Ge3MoN4 [Pmc21]
functional: r2SCAN
mass density: 6.06 g/cm^3
ΔE vs. competing phases: 21 meV atom⁻¹
atomisation energy per atom: 4.80 eV per atom
electronic DOS g(EF): 0.06 per eV per atom

YAuF6 [P21/c]
functional: r2SCAN
mass density: 6.11 g/cm^3
ΔE vs. competing phases: 17 meV atom⁻¹
atomisation energy per atom: 4.42 eV per atom

rocksalt SnAs [Fm-3m], spin polarization neglected
functional: r²SCAN+rVV10
mass density: 6.85 g/cm^3
atomisation energy per atom: 3.35 eV per atom
electronic DOS g(EF): 0.302 per eV per atom

BaBiVO5 [P1]
functional: r²SCAN+rVV10
mass density: 6.18 g/cm^3
atomisation energy per atom: 5.52 eV per atom

HgNiSe2 [R-3m]
functional: r²SCAN+rVV10
mass density: 8.81 g/cm^3
ΔE vs. competing phases: 75 meV atom⁻¹
atomisation energy per atom: 3.02 eV per atom
electronic DOS g(EF): 0.41 per eV per atom

CuFeLi2As2 [R3m]
functional: r2SCAN
mass density: 4.90 g/cm^3
ΔE vs. competing phases: 115 meV atom⁻¹
atomisation energy per atom: 3.26 eV per atom
electronic DOS g(EF): 0.15 per eV per atom

HfPdSe3 [P-3m1], spin polarization neglected
functional: r²SCAN+rVV10
mass density: 7.98 g/cm^3
atomisation energy per atom: 4.79 eV per atom
electronic DOS g(EF): 0.145 per eV per atom

Hf3PbO8 [P-42m]
functional: r2SCAN
mass density: 10.45 g/cm^3
ΔE vs. competing phases: 65 meV atom⁻¹
atomisation energy per atom: 6.75 eV per atom